Compound, Functional, Remark, "Adsorption energy at the most stable site, relative to the isolated atom (positive = bound) [eV]", "Saddle-point energy for passing through, measured from the free-atom limit [eV]", Most favourable site energy per Bi atom relative to bulk Bi [eV], Relative energy of the pass-through transition state (zero: Bi atom in its bulk) [eV], Energy change from an adatom on the pristine sheet to the most stable site [eV], "Energy difference between the penetration transition state and an adatom on the pristine sheet, positive if the transition state is higher [eV]"
one Bi atom on free-standing monolayer h-BN with a four-atom hole (one N and its three neighbours), r2SCAN+rVV10, this method missed its lab check, 6.46, -6.30, -3.92, -3.75, -6.28, -6.12